First-principles data

Calculations on a free-standing (001) film of 6 cation layers cut from polar orthorhombic (Pca21) ZrO2 (polar axis c, 1×2 cell, with 2 × (OH⁻ added on the positive face and H⁺ added on the negative face), doped with 2 Ga for Zr and 1 O vacancy per 53 Å² cell, dopants in the outermost cation layer at the polarization's positive face) with LDA on r2SCAN+rVV10 geometries (remark: not checked against measurements; includes a lasting rearrangement of the host) yield an E_sol per Ga (β-Ga2O3 → monoclinic ZrO2) of 0.136 eV per Ga.